Compound, Case, Theory, Remark, "Trap energy E_T − E_V for the +1/0 transition, with respect to the GaAs valence band [eV]", "Trap energy E_T − E_V for the 0/-1 transition, with respect to the GaAs valence band [eV]"
a Ga dangling bond (backed by three As) near the interface of HfO2 on GaAs(110), "0.9 Å into the GaAs from interface 1, the upper (110) face of GaAs against HfO2", HSE06 hybrid DFT, one site in one model; this method failed its lab check on Si and SiC, 1.03, 1.08